Calculated properties

At the DFT-PBEsol level, Pt2WTi3 (P4/mmm) shows a single-crystal elastic constant C33 of 336.1 GPa, a single-crystal elastic constant C44 of 62.92 GPa, a polarization-averaged intraband plasma energy of 4.652 eV, a Drude plasma frequency for light polarized in the basal plane of 4.914 eV, a free-carrier plasma energy in the c direction of 4.076 eV and a bulk resistivity × MFP, directional mean of 9.287 10⁻¹⁶ Ω m².

According to DFT-PBEsol, Al4NiLaGe2 (R-3m) has a single-crystal elastic constant C33 of 163.1 GPa, a single-crystal elastic constant C44 of 51.98 GPa, a Voigt-Reuss-Hill Poisson ratio ν_VRH of 0.249, a polycrystalline longitudinal sound velocity of 5.756 km s⁻¹, an aggregate shear-wave velocity V_S of 3.325 km s⁻¹ and a Debye characteristic temperature from elastic data of 410.7 K.

At the DFT-r2SCAN level, PbHgSe (P3m1) shows a single-crystal elastic constant C33 of 18.24 GPa, a single-crystal elastic constant C44 of 9.00 GPa, a Voigt-Reuss-Hill Poisson ratio ν_VRH of 0.325, a polycrystalline longitudinal sound velocity of 1.915 km s⁻¹, an aggregate shear-wave velocity V_S of 0.976 km s⁻¹ and a Debye characteristic temperature from elastic data of 103.5 K.

According to DFT-PBEsol, HfY2Mg3 (P4/mmm) has a single-crystal elastic constant C33 of 56.47 GPa, a single-crystal elastic constant C44 of 53.87 GPa, a polarization-averaged intraband plasma energy of 2.494 eV, a Drude plasma frequency for light polarized in the basal plane of 2.430 eV, a free-carrier plasma energy in the c direction of 2.618 eV and a bulk resistivity × MFP, directional mean of 20.17 10⁻¹⁶ Ω m².

At the DFT-PBEsol level, Ti4C2SiSn (P-6m2) shows a single-crystal elastic constant C33 of 307.5 GPa, a single-crystal elastic constant C44 of 126.5 GPa, a Voigt-Reuss-Hill Poisson ratio ν_VRH of 0.211, a polycrystalline longitudinal sound velocity of 7.549 km s⁻¹, an aggregate shear-wave velocity V_S of 4.567 km s⁻¹ and a Debye characteristic temperature from elastic data of 630.3 K.

At the DFT-r2SCAN level, Mg4CaGe3 (P4/mmm) shows a single-crystal elastic constant C33 of 118.7 GPa, a single-crystal elastic constant C44 of 30.66 GPa, a Voigt-Reuss-Hill Poisson ratio ν_VRH of 0.236, a polycrystalline longitudinal sound velocity of 5.522 km s⁻¹, an aggregate shear-wave velocity V_S of 3.245 km s⁻¹ and a Debye characteristic temperature from elastic data of 383.2 K.

According to DFT (LDA), LaBiAl2O6 (R3) has a single-crystal elastic constant C33 of 351.0 GPa, a single-crystal elastic constant C44 of 106.4 GPa, a Voigt-Reuss-Hill Poisson ratio ν_VRH of 0.240, a polycrystalline longitudinal sound velocity of 6.515 km s⁻¹, an aggregate shear-wave velocity V_S of 3.811 km s⁻¹ and a Debye characteristic temperature from elastic data of 572.3 K.

According to DFT-PBEsol, In3Ir2 (P-3m1) has a single-crystal elastic constant C33 of 278.7 GPa, a single-crystal elastic constant C44 of 49.02 GPa, a Voigt-Reuss-Hill Poisson ratio ν_VRH of 0.340, a polycrystalline longitudinal sound velocity of 4.205 km s⁻¹, an aggregate shear-wave velocity V_S of 2.072 km s⁻¹ and a Debye characteristic temperature from elastic data of 258.7 K.

At the DFT-PBEsol level, NbTi4HfN6 (P4/mmm) shows a single-crystal elastic constant C33 of 642.1 GPa, a single-crystal elastic constant C44 of 144.8 GPa, a Voigt-Reuss-Hill Poisson ratio ν_VRH of 0.239, a polycrystalline longitudinal sound velocity of 8.450 km s⁻¹, an aggregate shear-wave velocity V_S of 4.950 km s⁻¹ and a Debye characteristic temperature from elastic data of 760.1 K.

At the DFT-PBEsol level, Ba3GeSn2O9 (P-3m1) shows a single-crystal elastic constant C33 of 301.4 GPa, a single-crystal elastic constant C44 of 97.28 GPa, a Voigt-Reuss-Hill Poisson ratio ν_VRH of 0.231, a polycrystalline longitudinal sound velocity of 6.343 km s⁻¹, an aggregate shear-wave velocity V_S of 3.751 km s⁻¹ and a Debye characteristic temperature from elastic data of 522.9 K.

At the DFT-HSE06 level, YNi3Cu2 (P6/mmm) shows a single-crystal elastic constant C33 of 254.3 GPa, a single-crystal elastic constant C44 of 58.89 GPa, a Voigt-Reuss-Hill Poisson ratio ν_VRH of 0.304, a polycrystalline longitudinal sound velocity of 5.274 km s⁻¹, an aggregate shear-wave velocity V_S of 2.800 km s⁻¹ and a Debye characteristic temperature from elastic data of 387.8 K.

According to DFT-HSE06, Ta7Ir (I4/mmm) has a single-crystal elastic constant C33 of 323.3 GPa, a single-crystal elastic constant C44 of 94.09 GPa, a Voigt-Reuss-Hill Poisson ratio ν_VRH of 0.328, a polycrystalline longitudinal sound velocity of 4.460 km s⁻¹, an aggregate shear-wave velocity V_S of 2.257 km s⁻¹ and a Debye characteristic temperature from elastic data of 291.1 K.

According to DFT-PBEsol, PbBa4O5 (I4) has a single-crystal elastic constant C33 of 123.4 GPa, a single-crystal elastic constant C44 of 34.00 GPa, a Voigt-Reuss-Hill Poisson ratio ν_VRH of 0.272, a polycrystalline longitudinal sound velocity of 4.296 km s⁻¹, an aggregate shear-wave velocity V_S of 2.405 km s⁻¹ and a Debye characteristic temperature from elastic data of 288.9 K.

At the DFT-HSE06 level, GaGeSb (P-3m1) shows a single-crystal elastic constant C33 of 124.1 GPa, a single-crystal elastic constant C44 of 34.41 GPa, a Voigt-Reuss-Hill Poisson ratio ν_VRH of 0.229, a H_V (empirical estimate) of 5.605 GPa, a polycrystalline longitudinal sound velocity of 4.422 km s⁻¹ and an aggregate shear-wave velocity V_S of 2.623 km s⁻¹.

According to DFT-PBEsol, GeNb2GaSb2 (P-4m2) has a single-crystal elastic constant C33 of 268.2 GPa, a single-crystal elastic constant C44 of 108.2 GPa, a Voigt-Reuss-Hill Poisson ratio ν_VRH of 0.208, a polycrystalline longitudinal sound velocity of 5.631 km s⁻¹, an aggregate shear-wave velocity V_S of 3.419 km s⁻¹ and a Debye characteristic temperature from elastic data of 423.9 K.

According to DFT-PBEsol, Au2MgSe4 (I41/a) has a single-crystal elastic constant C33 of 122.1 GPa, a single-crystal elastic constant C44 of 23.53 GPa, a Voigt-Reuss-Hill Poisson ratio ν_VRH of 0.333, a polycrystalline longitudinal sound velocity of 3.397 km s⁻¹, an aggregate shear-wave velocity V_S of 1.701 km s⁻¹ and a Debye characteristic temperature from elastic data of 203.8 K.

At the DFT-HSE06 level, Co2ScBSi (I4mm) shows a single-crystal elastic constant C33 of 294.7 GPa, a single-crystal elastic constant C44 of 131.1 GPa, a Voigt-Reuss-Hill Poisson ratio ν_VRH of 0.218, a polycrystalline longitudinal sound velocity of 7.967 km s⁻¹, an aggregate shear-wave velocity V_S of 4.782 km s⁻¹ and a Debye characteristic temperature from elastic data of 698.1 K.

According to DFT-PBEsol, Sc2La2Ge2N (I4/mmm) has a single-crystal elastic constant C33 of 154.0 GPa, a single-crystal elastic constant C44 of 34.27 GPa, a Voigt-Reuss-Hill Poisson ratio ν_VRH of 0.244, a polycrystalline longitudinal sound velocity of 5.146 km s⁻¹, an aggregate shear-wave velocity V_S of 2.994 km s⁻¹ and a Debye characteristic temperature from elastic data of 356.1 K.

At the DFT-PBEsol level, Sn2Ir2Mg (P-3m1) shows a single-crystal elastic constant C33 of 295.5 GPa, a single-crystal elastic constant C44 of 54.34 GPa, a polarization-averaged intraband plasma energy of 5.071 eV, a Drude plasma frequency for light polarized in the basal plane of 5.438 eV, a free-carrier plasma energy in the c direction of 4.241 eV and a bulk resistivity × MFP, directional mean of 13.12 10⁻¹⁶ Ω m².

At the rVV10 level, MoZrSe3Te (P3m1) shows a single-crystal elastic constant C33 of 50.97 GPa, a single-crystal elastic constant C44 of 16.95 GPa and a Voigt-Reuss-Hill Poisson ratio ν_VRH of 0.225.

At the DFT-PBEsol level, Cd3BeO4 (I-42m) shows a single-crystal elastic constant C33 of 146.4 GPa, a single-crystal elastic constant C44 of 42.95 GPa, a Voigt-Reuss-Hill Poisson ratio ν_VRH of 0.383, a polycrystalline longitudinal sound velocity of 5.108 km s⁻¹, an aggregate shear-wave velocity V_S of 2.228 km s⁻¹ and a Debye characteristic temperature from elastic data of 318.4 K.

According to DFT-PBEsol, ordered PbS0.8Te0.2 (R-3m) has a single-crystal elastic constant C33 of 79.70 GPa, a single-crystal elastic constant C44 of 49.21 GPa, a Voigt-Reuss-Hill Poisson ratio ν_VRH of 0.266, a polycrystalline longitudinal sound velocity of 3.523 km s⁻¹, an aggregate shear-wave velocity V_S of 1.990 km s⁻¹ and a Debye characteristic temperature from elastic data of 219.4 K.

At the DFT-PBEsol level, VTi7C4 (R3m) shows a single-crystal elastic constant C33 of 291.2 GPa, a single-crystal elastic constant C44 of 56.37 GPa, a Voigt-Reuss-Hill Poisson ratio ν_VRH of 0.292, a polycrystalline longitudinal sound velocity of 7.148 km s⁻¹, an aggregate shear-wave velocity V_S of 3.872 km s⁻¹ and a Debye characteristic temperature from elastic data of 551.1 K.

At the DFT-PBEsol level, AgCd2Y3 (P4/mmm) shows a single-crystal elastic constant C33 of 87.66 GPa, a single-crystal elastic constant C44 of 40.68 GPa, a polarization-averaged intraband plasma energy of 3.540 eV, a Drude plasma frequency for light polarized in the basal plane of 3.652 eV, a free-carrier plasma energy in the c direction of 3.306 eV and a bulk resistivity × MFP, directional mean of 15.03 10⁻¹⁶ Ω m².